DFT results

[r²SCAN] Pb6SSe5 (space group C2/m), +1% biaxial strain in the (100) plane, other dimensions held: lowest optical-branch frequency at the BZ center (negative for an imaginary mode) = -30.25 cm-1